Calculated properties

compound; space group; theory; Tl–neighbour distance averaged over the 6 closest atoms [Å]
Tl₂BiAsTe₄; No. 10; PBEsol; 3.333